DFT (r2SCAN) run on amorphous In-Ga-Zn oxide (In:Ga:Zn = 5:1:3), O atom (bonded to 3 In and 1 Zn; 3.91 Å from the defect) at interstitial H (charge +1; as a hydroxyl; nearest metals In at 2.5 Å, In at 2.5 Å, In at 3.0 Å, In at 3.0 Å and In at 3.0 Å) (remark: such values missed their lab check; a learned potential made the glass) finished: ¹⁷O quadrupolar coupling constant C_Q = -1.30 MHz, EFG tensor asymmetry = 0.83